DFT results

AgBiPCl (R3m), 2D sheet, 1-layer slab by PET-MAD-S 1.6+D3(BJ) (machine-learned potential) -> cleavage energy 0.8 J/m²
InAlSb2 (R3m), (11-20) surface, 9.1-Å-thick slab by PBEsol -> electron affinity (EA) 4.0 eV
HfZrTiN3 (P3m1), +3% biaxial strain in the (0001) plane by LDA -> density of states N(E) averaged over approximately E_F ± 0.4 eV 0.361 states/eV per atom
elemental iron (Fe) (Fm-3m), (001) surface, 13.6-Å-thick slab by EAM (force field) -> surface energy per unit area 1.6 J/m² [experimental value: Fe (phase not stated): mean surface energy 1.95 J/m² (solid-vapor surface)]